Calculated properties

LaFe2AsN in Cmcm, +2% (100) biaxial strain | PBEsol | electronic DOS in a window of about ±0.2 eV centered on the Fermi energy 0.625 states/eV per atom | average in-plane stress (σxx + σyy)/2 (tensile > 0) 5.423 GPa
Mg-Au-Ga compound MgAuGa in P-62m, -1% (11-20) biaxial strain | MS2 | electronic DOS in a window of about ±0.2 eV centered on the Fermi energy 0.280 states/eV per atom
Hf2W3N5 in R-3m | LAK | electronic DOS in a window of about ±0.2 eV centered on the Fermi energy 0.460 states/eV per atom
NbW3S8 (niobium tungsten sulfide), 2D form, -2.4% uniaxial strain along the shortest lattice vector | PBEsol | electronic DOS in a window of about ±0.2 eV centered on the Fermi energy 0.354 states/eV per atom | total energy per atom referenced to zero strain 8.124 meV per atom | σ2D (uniaxial, tensile positive) -3.477 N/m
CoSe (cobalt selenide) in Fm-3m, under 3 GPa pressure | PBE | electronic DOS in a window of about ±0.2 eV centered on the Fermi energy 1.262 states/eV per atom | mean magnitude of the group velocity on the Fermi surface 4.041 10⁵ m/s | enthalpy difference with respect to the P63/mmc structure 245.7 meV per atom
Nb-Co-Cu-Sn compound Nb2CoCuSn2 in P3m1 | PBEsol | electronic DOS in a window of about ±0.2 eV centered on the Fermi energy 0.801 states/eV per atom
Co-Pt compound CoPt in Pm-3m | PBE | electronic DOS in a window of about ±0.2 eV centered on the Fermi energy 1.680 states/eV per atom | spin polarization P close to the Fermi level -88.39 % | maximum local spin moment 2.038 μ_B; vs experiment: CoPt (CuAuI type, P4/mmm): ordered moment = 1.6 μB (for Co, atomically ordered)
CdIBr in P4/nmm | PBE | electronic DOS in a window of about ±0.2 eV centered on the Fermi energy 0.134 states/eV per atom
B1 GeC | LDA | electronic DOS in a window of about ±0.2 eV centered on the Fermi energy 0.394 states/eV per atom | mean magnitude of the group velocity on the Fermi surface 6.790 10⁵ m/s | VRH shear modulus G 118.8 GPa | E_VRH 295.6 GPa | C11 300.0 GPa | C12 138.2 GPa
Ru2NiSi6 (ruthenium nickel silicide) in Immm, at the lattice parameters of Co2NiSi6 | LDA | electronic DOS in a window of about ±0.2 eV centered on the Fermi energy 0.328 states/eV per atom
Mn-Pt-Ni compound Mn5PtNi4 in P4/mmm | LDA | electronic DOS in a window of about ±0.2 eV centered on the Fermi energy 0.891 states/eV per atom | spin polarization P close to the Fermi level -33.03 % | maximum local spin moment 3.431 μ_B
Ni-Pd compound Ni3Pd in Fm-3m, under 4 GPa pressure | r2SCAN | electronic DOS in a window of about ±0.2 eV centered on the Fermi energy 1.006 states/eV per atom | spin polarization P close to the Fermi level -74.06 % | maximum local spin moment 0.780 μ_B
Mo-Ru-Co compound Mo3Ru6Co in P3m1, -1.5% (0001) biaxial strain | PBEsol | electronic DOS in a window of about ±0.2 eV centered on the Fermi energy 0.985 states/eV per atom | spin polarization P close to the Fermi level 1.29 % | maximum local spin moment 1.277 μ_B | total energy per atom referenced to zero strain 12.00 meV per atom | average in-plane stress (σxx + σyy)/2 (tensile > 0) -9.591 GPa
Mn-Au compound MnAu2 in I4/mmm, +0.8% (001) biaxial strain | rSCAN | electronic DOS in a window of about ±0.2 eV centered on the Fermi energy 0.328 states/eV per atom | mean magnitude of the group velocity on the Fermi surface 8.466 10⁵ m/s | spin polarization P close to the Fermi level -16.18 % | maximum local spin moment 4.118 μ_B | total energy per atom referenced to zero strain -0.210 meV per atom | average in-plane stress (σxx + σyy)/2 (tensile > 0) 0.818 GPa; vs experiment: unstrained MnAu2 (tetragonal, I4/mmm): ordered moment = 3.04 μB (for Mn, 290 K)
CoNiAl2 in P4/mmm, at 6 GPa | PBE | electronic DOS in a window of about ±0.2 eV centered on the Fermi energy 0.525 states/eV per atom | mean magnitude of the group velocity on the Fermi surface 3.946 10⁵ m/s
GeSb2S4 in R-3m | LAK | electronic DOS in a window of about ±0.2 eV centered on the Fermi energy 0.389 states/eV per atom
Au-Ag-Cu-In compound AuAgCu2In2 in P-6m2 | PBE | electronic DOS in a window of about ±0.2 eV centered on the Fermi energy 0.234 states/eV per atom
osbornite (TiN), uniaxially strained by -0.75% along [110] | LDA | electronic DOS in a window of about ±0.2 eV centered on the Fermi energy 0.385 states/eV per atom | mean magnitude of the group velocity on the Fermi surface 7.547 10⁵ m/s | total energy per atom referenced to zero strain 0.787 meV per atom | uniaxial normal stress (compression negative) -3.732 GPa
3R-NbSe2, -4.5% (0001) biaxial strain | GFN1-xTB (tight binding) | electronic DOS in a window of about ±0.2 eV centered on the Fermi energy 1.410 states/eV per atom | mean magnitude of the group velocity on the Fermi surface 1.501 10⁵ m/s | total energy per atom referenced to zero strain 22.75 meV per atom | average in-plane stress (σxx + σyy)/2 (tensile > 0) -4.768 GPa
SnHgSeTe in Pmm2, under uniaxial strain of -3% in the [001] direction, other dimensions fixed | WC | electronic DOS in a window of about ±0.2 eV centered on the Fermi energy 0.217 states/eV per atom | mean magnitude of the group velocity on the Fermi surface 6.771 10⁵ m/s
Be-Cu-Al compound Be4CuAl in F-43m, -3% (110) biaxial strain | vdW-DF2 | electronic DOS in a window of about ±0.2 eV centered on the Fermi energy 0.134 states/eV per atom
SbBN2 in R3m | r2SCAN | electronic DOS in a window of about ±0.2 eV centered on the Fermi energy 0.218 states/eV per atom | mean magnitude of the group velocity on the Fermi surface 5.150 10⁵ m/s
Ru-Ni-Ag compound Ru5Ni3Ag2 in Cmmm, at the lattice parameters of Ru5Pt3Ag2 | RPBE | electronic DOS in a window of about ±0.2 eV centered on the Fermi energy 1.598 states/eV per atom
ordered TiSi0.75Ge0.25 in P2/m, uniaxially strained by +0.8% along [001] | PBEsol | electronic DOS in a window of about ±0.2 eV centered on the Fermi energy 0.523 states/eV per atom | total energy per atom referenced to zero strain 0.459 meV per atom | uniaxial normal stress (compression negative) 1.361 GPa
CuGaO2 in R3m | LDA | electronic DOS in a window of about ±0.2 eV centered on the Fermi energy 0.336 states/eV per atom
GeSb2Se2Te2 in R-3m, +3% (0001) biaxial strain, out-of-plane dimension fixed | r2SCAN+rVV10 | electronic DOS in a window of about ±0.2 eV centered on the Fermi energy 0.095 states/eV per atom
MnSe (manganese selenide) in P6_3/mmc, +3.6% (11-20) biaxial strain | PBEsol (remark: not the ground state) | electronic DOS in a window of about ±0.2 eV centered on the Fermi energy 0.701 states/eV per atom | mean magnitude of the group velocity on the Fermi surface 3.854 10⁵ m/s | spin polarization P close to the Fermi level -2.56 % | maximum local spin moment 3.794 μ_B | total energy per atom referenced to zero strain 9.981 meV per atom | average in-plane stress (σxx + σyy)/2 (tensile > 0) 2.873 GPa
Ga3NAs2 in Imm2 | PBE | electronic DOS in a window of about ±0.2 eV centered on the Fermi energy 0.033 states/eV per atom
ScNiO3 (scandium nickel oxide) in P4mm, under 4.5 GPa pressure | PBEsol | electronic DOS in a window of about ±0.2 eV centered on the Fermi energy 0.276 states/eV per atom
RhCo in P-6m2, -2% biaxial strain in the (0001) plane | PBEsol | electronic DOS in a window of about ±0.2 eV centered on the Fermi energy 1.169 states/eV per atom | mean magnitude of the group velocity on the Fermi surface 3.498 10⁵ m/s | spin polarization P close to the Fermi level -14.80 % | maximum local spin moment 1.917 μ_B
Ni-Cu-Al compound NiCu3Al3 in Cm, uniaxially strained by -0.75% along [010] | LDA | electronic DOS in a window of about ±0.2 eV centered on the Fermi energy 0.240 states/eV per atom
ordered Ta0.5Nb0.5C in R-3m, +2.25% (0001) biaxial strain, out-of-plane dimension fixed | LDA | electronic DOS in a window of about ±0.2 eV centered on the Fermi energy 0.347 states/eV per atom | mean magnitude of the group velocity on the Fermi surface 7.299 10⁵ m/s | total energy per atom referenced to zero strain 24.68 meV per atom | average in-plane stress (σxx + σyy)/2 (tensile > 0) 16.62 GPa